DFT results

At the PBEsol+DMFT level, Be_Mn in AlB2-type manganese diboride (1 in every 8 substituted) shows a largest screened d-shell local moment in the paramagnetic phase of 2.180 Bohr magnetons and a largest instantaneous d-shell magnetic moment of 2.753 Bohr magnetons.
At the PBEsol level, Cr2AlB2 (Cmmm) shows a formation energy per atom of -0.51 eV atom⁻¹.
According to r2SCAN, the (110) surface of Ta3WMn2 (P4/mmm) (8.7 Å film) has a mean distance to the closest neighbouring atom of 2.580 Å, a film thickness (nucleus to nucleus) of 6.732 Å and a minimum distance between any two atoms of 2.469 Å.
According to evGW0@PBEsol, Li2O (lithium oxide) (P42/mnm) has a calculated lowest direct bandgap of 5.923 eV.